When the gas-phase protolysis Cu(P(CH3)3)Cp + HCOOH → Cu(P(CH3)3)(HCOO) + CpH is calculated with PW6B95-D3(BJ)//ωB97X-D3(BJ) (remark: the same calculation in ωB97M-V missed its lab check on activation energies), the enthalpy of activation at 298 K (singlet pathway, from separated reactants) is 23.5 kJ/mol.
When B on Si's site with added H near the interface of pseudomorphic Si0.75Ge0.25 on Si(001) (7.6 Å into the Si0.75Ge0.25 from interface 1) is calculated with HISS (remark: one site in one model; shallow levels aren't counted), the stable charge state q for E_F anywhere in the Si0.75Ge0.25 band gap is 0.00 e.
We ran r2SCAN ΔSCF on r2SCAN+rVV10 geometries on a C atom (in C4F5; bonded to 2 C and F; C-C 1.37 to 1.40 Å, C-F 1.42 Å) of reacted hexafluorobutadiene (split into C4F5 (on Mg and O) and F (on Mg)) on pristine MgO(100) (adsorbed at a surface density of 0.71 × 10¹⁴ per cm²) (remark: not checked against measurements; other products may be lower) and found that its ΔE_B(C 1s) relative to C(2 C, F) in gaseous C4F6 is -3.24 eV, its initial-state part of the C 1s shift (relative to C bonded to 2 C and F in gaseous C4F6) is -2.06 eV and its final-state (screening) part of the C 1s shift (relative to C bonded to 2 C and F in gaseous C4F6) is -1.18 eV.
We ran PBEsol on r2SCAN+rVV10 geometries on the Ag(001)/BaTiO3(001)/SrRuO3(001) capacitor, listed top to bottom, with SrO-ended SrRuO3 and tetragonal P4mm BaTiO3, in short circuit (N = 17 cation planes, TiO2 termination, cubic-perovskite SrRuO3 and fcc Ag strained into registry with the film, abrupt monodomain model, P down obtained spontaneously from P up) (remark: the same calculation in HSE06 missed its lab check; sensitive to spin; carriers spilled into the film in r2SCAN+rVV10, so barriers and fields reflect a pinned band edge, not the interface) and found that its φ_Bn at the interface where P points from the electrode into the film is -0.05 eV, its n-type Schottky barrier with polarisation pointing towards the interface is 0.01 eV, its p-type Schottky barrier with polarisation pointing away from the interface is 1.87 eV and its hole SBH at the interface on the head side of the polarization vector is 1.82 eV.
We ran PBEsol ΔSCF on r2SCAN+rVV10 geometries on a Sn atom (in C4H12N2Sn; bonded to 2 N, and to 4 O of the surface) of the adsorbed product of the step O-H* + O-Sn(NMe2)3* → (O)2Sn(NMe2)2* + HNMe2 (earlier: Sn(NMe2)4 binds at O-H and loses NMe2 as HNMe2) on hydroxylated β-Ga2O3(010) (5.8 terminal OH/nm², 5.8 bridging OH/nm²) (adsorbed at a surface density of 0.73 × 10¹⁴ per cm²) (remark: its lab check passed, but had no case like this; its calibration, in a metal, may not carry over; the product may have lower forms) and found that its E_B(Sn 3d5/2) (adsorbate-free surface E_vac = 0, calibrated to one experimental line) is 490.85 eV.
We ran HSE06 ΔSCF on r2SCAN+rVV10 geometries on an F atom (bonded to C; F-C 1.30 Å; one of 4 alike) of intact adsorbed hexafluorobutadiene on amorphous Al2O3 with 7.2 F per nm² (coverage 0.90 per nm²) (remark: not checked against measurements; one small patch, and a learned potential made the glass; the surface is metastable, as it has a lower form) and found that its gas-phase-referenced F 1s CLS (C4F6, F bonded to C, F–C 1.31 Å) is 0.04 eV.
When the etch step (*Si)2(*SiI)SiI + H2O(g) → (*Si)2SiI(OH) + *SiHI (H2O breaking the Si-Si dimer bond) on I-terminated Si(100)-(2×1) (one I per dimer atom) (1.18 nm² surface cell) is calculated with r2SCAN+rVV10 (remark: this method missed its lab check on barriers; a higher saddle may lie on the way; a lower path may exist; includes the strain of a crowded layer), the ΔE‡ relative to the adsorbed reactants is 2.34 eV, the TS energy relative to isolated reactants is 2.15 eV and the reverse activation energy is 1.48 eV.
We ran HSE06 on a C-for-Cu substitution in cuprite (cuprous oxide) (remark: spin-orbit coupling matters here, and is left out) and found that its transition level ε(+/-) measured from the VBM is 0.27 eV and its transition level ε(+/-) measured down from the CBM is 1.76 eV.
When the reaction N2O* → N2* + O* on Ru(0001) precovered with 1.3 hfac per nm² (1.59 nm² cell, hfac: hexafluoroacetylacetonate) is calculated with RPBE//rev-vdW-DF2 (remark: not checked against measurements), the surface reaction energy ΔE, each adsorbate in its own cell is -3.12 eV.
When BH3* → BH2* + H* on acac-precovered Mo(110) (2.3 acac/nm²) (1.75 nm² cell, acac: acetylacetonate) is calculated with optB88-vdW//rev-vdW-DF2 (remark: the same calculation in rev-vdW-DF2 missed its lab check on clean surfaces' barriers; the layer has a lower arrangement that the search missed; the barrier may be too high, as the path starts above the reactants' lowest state; the clean surface's cell may differ in width), the change in transition-state energy from the clean surface, with both energies relative to the gas is 0.28 eV.
When TaBr5 adsorbed on the N(CH3)2-precovered Si-terminated TaSi2(10-12) surface (3.9 N(CH3)2/nm²) (surface cell area 1.53 nm²) is calculated with rev-vdW-DF2 (remark: this method missed its lab check on clean surfaces; it may split as it lands), the adsorption energy E_ads (negative = bound) is -0.71 eV.
When cleavage fracture on a (10-10) plane decorated with Ca_Al substitutional defects in aluminum nitride (space group P63mc, no. 186) (B4 structure, planar density of calcium atoms 1.62/nm², equivalent to 1 in 4 primitive cells of the plane, zero net cell charge, atomic layers 1.79 Å apart at the cleavage plane, each half ending in Al and N) is calculated with PBEsol on rescaled r2SCAN geometries (remark: not checked against measurements), the change in rigid work of separation per Ca atom relative to the pure crystal is -2.03 eV, the rigid-block cohesive strength estimated at the separation of maximum traction in r2SCAN is 38.4 GPa and the peak traction change Δσ_max/σ_max,0 relative to the pure crystal (estimated at the r²SCAN peak opening) is -8.8 %.